IrRu3Si4 (space group Pm, #6) was studied in GGA-PBEsol, where its ⟨d⟩ from the Ru site to its 10 NNs equals 2.637 Å.